{"formula": "TiPdSi2", "sg": "P21/m", "xc": "PET-MAD-S 1.6 (machine-learned potential)", "GH [GPa]": 31.89, "Hill Young's modulus EH [GPa]": 88.10, "isotropic Poisson ratio (VRH)": 0.382, "polycrystalline P-wave velocity [km s⁻¹]": 5.334, "vt (polycrystal) [km s⁻¹]": 2.334, "θD from the mean sound velocity [K]": 318.7}
{"formula": "CuAu-ordered Ga₂AsP", "xc": "DFT (LDA)", "GH [GPa]": 50.93, "Hill Young's modulus EH [GPa]": 126.4, "ΔH_mix relative to GaAs (F4̄3m) and GaP (F4̄3m) [meV atom⁻¹]": 8.666, "isotropic Poisson ratio (VRH)": 0.241, "polycrystalline P-wave velocity [km s⁻¹]": 5.539, "vt (polycrystal) [km s⁻¹]": 3.234}
{"formula": "Sn₃Te₂", "sg": "P2₁/m, monoclinic", "xc": "MACE-MPA-0 (machine-learned potential)", "GH [GPa]": 8.45, "Hill Young's modulus EH [GPa]": 23.25}
{"formula": "Zn₃CdTe₄", "sg": "P4̄3m, cubic", "xc": "bond-order (force field)", "GH [GPa]": 19.95, "Hill Young's modulus EH [GPa]": 52.53, "ΔH_mix relative to CdTe (F4̄3m) and ZnTe (F4̄3m) [meV atom⁻¹]": 3.573, "isotropic Poisson ratio (VRH)": 0.317, "polycrystalline P-wave velocity [km s⁻¹]": 3.562, "vt (polycrystal) [km s⁻¹]": 1.845}
{"formula": "diamond cubic elemental silicon", "experiment": "shear modulus = 66.7 GPa (298 K, Voigt-Reuss-Hill average), Young's modulus = 160 GPa (diamond), C11 = 165.7 GPa (cubic, single crystal), C12 = 63.9 GPa (diamond, single crystal, pure), C44 = 79 GPa (diamond, single crystal, 298 K, p-type, 160 ohm cm, Debye-Sears effect), Poisson's ratio = 0.27 (diamond, single crystal, 300 K)", "xc": "rSCAN", "GH [GPa]": 69.75, "Hill Young's modulus EH [GPa]": 168.9, "second-order elastic constant C11 [GPa]": 169.2, "second-order elastic constant C12 [GPa]": 61.36, "second-order elastic constant C44 [GPa]": 82.87, "isotropic Poisson ratio (VRH)": 0.211}
{"formula": "In4AlP5", "sg": "R3m", "xc": "GFN1-xTB (tight binding)", "GH [GPa]": 26.77, "Hill Young's modulus EH [GPa]": 70.94, "second-order elastic constant C11 [GPa]": 106.7, "second-order elastic constant C12 [GPa]": 49.95, "second-order elastic constant C13 [GPa]": 44.46, "second-order elastic constant C33 [GPa]": 117.1}
{"formula": "Ta3Nb3P4N2", "sg": "C2", "xc": "PET-OMAD-S (machine-learned potential)", "GH [GPa]": 111.1, "Hill Young's modulus EH [GPa]": 285.5, "maximum zone-centre phonon frequency ω_max of the modelled cell [1/cm]": 477.2, "ΔH_mix relative to TaNbP₂ (C2) and TaNbN₂ (C2) [meV atom⁻¹]": 242.2, "isotropic Poisson ratio (VRH)": 0.285, "polycrystalline P-wave velocity [km s⁻¹]": 6.193}
{"formula": "H₅AsP₂O₁₀", "sg": "P1̄, triclinic", "xc": "MACE-MPA-0+D3(BJ) (machine-learned potential)", "GH [GPa]": 24.35, "Hill Young's modulus EH [GPa]": 59.75, "maximum zone-centre phonon frequency ω_max of the modelled cell [1/cm]": 3393, "ΔH_mix relative to H₅As₃O₁₀ (P1̄) and H₅P₃O₁₀ (P1̄) [meV atom⁻¹]": -59.80, "isotropic Poisson ratio (VRH)": 0.227}
{"formula": "TaFe₃", "sg": "Fm3̄m, cubic", "xc": "EAM (force field)", "GH [GPa]": 71.19, "Hill Young's modulus EH [GPa]": 192.7, "maximum zone-centre phonon frequency ω_max of the modelled cell [1/cm]": 277.9, "mixing enthalpy (reference states: Ta and Fe, both in space group Im3̄m) [meV atom⁻¹]": -283.0, "isotropic Poisson ratio (VRH)": 0.353, "polycrystalline P-wave velocity [km s⁻¹]": 5.120}
{"formula": "Pb₂GeSi₃C₆", "sg": "P31m, trigonal", "xc": "MACE-MPA-0 (machine-learned potential)", "GH [GPa]": 80.91, "Hill Young's modulus EH [GPa]": 211.3, "maximum zone-centre phonon frequency ω_max of the modelled cell [1/cm]": 704.5, "ΔH_mix relative to GeSiC₂ (P3m1) and PbSiC₂ (P3m1) [meV atom⁻¹]": 21.46, "isotropic Poisson ratio (VRH)": 0.306, "polycrystalline P-wave velocity [km s⁻¹]": 6.665}
{"formula": "Nb6SiC2N3", "sg": "Amm2", "xc": "PET-MAD-S 1.6 (machine-learned potential)", "GH [GPa]": 126.6, "Hill Young's modulus EH [GPa]": 323.2, "maximum zone-centre phonon frequency ω_max of the modelled cell [1/cm]": 641.1, "isotropic Poisson ratio (VRH)": 0.276, "polycrystalline P-wave velocity [km s⁻¹]": 7.419, "vt (polycrystal) [km s⁻¹]": 4.124}
{"formula": "Ti2ZrCN2", "sg": "I4mm", "xc": "PET-OMat-S (machine-learned potential)", "GH [GPa]": 159.1, "Hill Young's modulus EH [GPa]": 392.5, "second-order elastic constant C11 [GPa]": 464.5, "second-order elastic constant C12 [GPa]": 168.0, "second-order elastic constant C13 [GPa]": 127.9, "second-order elastic constant C33 [GPa]": 436.5}
{"formula": "NbTa₂VSe₈", "sg": "P1̄, triclinic", "xc": "PET-OMat-S (machine-learned potential)", "remark": "not the ground state", "GH [GPa]": 48.27, "Hill Young's modulus EH [GPa]": 112.1, "maximum zone-centre phonon frequency ω_max of the modelled cell [1/cm]": 258.6, "ΔH_mix relative to NbV₃Se₈ (C2/m) and NbTa₃Se₈ (C2/m) [meV atom⁻¹]": -11.83, "isotropic Poisson ratio (VRH)": 0.162, "polycrystalline P-wave velocity [km s⁻¹]": 4.109}
{"formula": "Al12Ag3Au", "sg": "Im-3m", "xc": "EAM (force field)", "GH [GPa]": 26.20, "Hill Young's modulus EH [GPa]": 71.91, "maximum zone-centre phonon frequency ω_max of the modelled cell [1/cm]": 270.3, "isotropic Poisson ratio (VRH)": 0.372, "polycrystalline P-wave velocity [km s⁻¹]": 4.962, "vt (polycrystal) [km s⁻¹]": 2.237}
{"formula": "Hg₃Zn₃Te₅Se", "sg": "P31m, trigonal", "xc": "PET-MAD-S 1.6 (machine-learned potential)", "GH [GPa]": 16.11, "Hill Young's modulus EH [GPa]": 43.00, "maximum zone-centre phonon frequency ω_max of the modelled cell [1/cm]": 176.5, "ΔH_mix relative to HgZnSe₂ (P3m1) and HgZnTe₂ (P3m1) [meV atom⁻¹]": 9.831}
{"formula": "Si₆Sn₅Ge", "sg": "P31m, trigonal", "xc": "DFT (PBE)", "GH [GPa]": 38.12, "Hill Young's modulus EH [GPa]": 93.25, "maximum zone-centre phonon frequency ω_max of the modelled cell [1/cm]": 356.2, "isotropic Poisson ratio (VRH)": 0.223, "empirically predicted hardness HV [GPa]": 5.756, "polycrystalline P-wave velocity [km s⁻¹]": 5.005}
{"formula": "Zn₄TeSSe₂", "sg": "Cm, monoclinic", "xc": "Stillinger-Weber (force field)", "GH [GPa]": 33.79, "Hill Young's modulus EH [GPa]": 88.71, "maximum zone-centre phonon frequency ω_max of the modelled cell [1/cm]": 420.4, "ΔH_mix relative to Zn₂SSe (Cm) and Zn₂TeSe (Cm) [meV atom⁻¹]": 20.49}
{"formula": "Ta₂Nb₄N₃", "sg": "C2/m, monoclinic", "xc": "PET-OMAD-S (machine-learned potential)", "GH [GPa]": 109.7, "Hill Young's modulus EH [GPa]": 285.9, "maximum zone-centre phonon frequency ω_max of the modelled cell [1/cm]": 598.5, "ΔH_mix relative to Nb₂N (P3̄1m) and Ta₂N (P3̄1m) [meV atom⁻¹]": -8.022, "isotropic Poisson ratio (VRH)": 0.304, "polycrystalline P-wave velocity [km s⁻¹]": 5.984}
{"formula": "K₃NaTe₂O₆", "sg": "P3̄, trigonal", "xc": "MACE-MPA-0 (machine-learned potential)", "GH [GPa]": 14.12, "Hill Young's modulus EH [GPa]": 35.98, "second-order elastic constant C11 [GPa]": 54.62, "second-order elastic constant C12 [GPa]": 24.43, "second-order elastic constant C13 [GPa]": 6.92, "second-order elastic constant C33 [GPa]": 54.98}
{"formula": "HfZr₃C₂N₂", "sg": "Cmmm, orthorhombic", "xc": "PET-MAD-S 1.6 (machine-learned potential)", "GH [GPa]": 158.4, "Hill Young's modulus EH [GPa]": 378.2, "maximum zone-centre phonon frequency ω_max of the modelled cell [1/cm]": 604.5, "ΔH_mix relative to HfZr₃N₄ (Cmmm) and HfZr₃C₄ (Cmmm) [meV atom⁻¹]": -54.22}
{"formula": "HfGeSi₂N₄O₂", "sg": "P1, triclinic", "xc": "MACE-MPA-0 (machine-learned potential)", "GH [GPa]": 37.20, "Hill Young's modulus EH [GPa]": 97.53, "maximum zone-centre phonon frequency ω_max of the modelled cell [1/cm]": 912.4, "ΔH_mix relative to GeSiN₂O (Cm) and HfSiN₂O (Cm) [meV atom⁻¹]": 40.59, "isotropic Poisson ratio (VRH)": 0.311, "polycrystalline P-wave velocity [km s⁻¹]": 5.331}
{"formula": "InGaAl₂O₆", "sg": "R3, rhombohedral", "xc": "SevenNet-0 (machine-learned potential)", "GH [GPa]": 90.09, "Hill Young's modulus EH [GPa]": 233.3, "maximum zone-centre phonon frequency ω_max of the modelled cell [1/cm]": 668.3, "ΔH_mix relative to GaAlO₃ (R3c) and InAlO₃ (R3c) [meV atom⁻¹]": 12.73, "isotropic Poisson ratio (VRH)": 0.295, "polycrystalline P-wave velocity [km s⁻¹]": 7.456}
{"formula": "MgZnO2", "sg": "Cmmm", "xc": "DFT (PBEsol)", "GH [GPa]": 33.56, "Hill Young's modulus EH [GPa]": 92.16, "isotropic Poisson ratio (VRH)": 0.373, "polycrystalline P-wave velocity [km s⁻¹]": 6.365, "vt (polycrystal) [km s⁻¹]": 2.865, "θD from the mean sound velocity [K]": 416.2}
{"formula": "Ti₂N₂ClBr", "sg": "Pmm2, orthorhombic", "xc": "PBE+D3(BJ)", "GH [GPa]": 34.46, "Hill Young's modulus EH [GPa]": 82.92}